DFT results

GGA-PBEsol predicts that delta-niobium nitride (remark: doubtful) has a D(E) averaged from about 0.2 eV below to about 0.2 eV above EF of 0.449 states/eV per atom.

r²SCAN gives CdScS2Cl in P2/m a ΔHf of -1.35 eV atom⁻¹.

optB88-vdW gives YVSe4 in P-6m2 (at the lattice parameters of BiVSe4) (remark: doubtful) a total DOS at the Fermi energy of 0.785 states/eV per atom.

RPBE predicts that gold (Au) in Im-3m (remark: doubtful) has a D(E) averaged from about 0.2 eV below to about 0.2 eV above EF of 0.290 states/eV per atom.